{"compound": "monoclinic Pb₆S₂SeTe₃", "space_group": "Cm", "method": "r2SCAN+rVV10", "remark": "doubtful: it includes the strain energy of another functional's geometry", "energy of mixing from Pb3STe2 and Pb3SSe2 in the P-3m1 structure [meV/atom]": 7.455}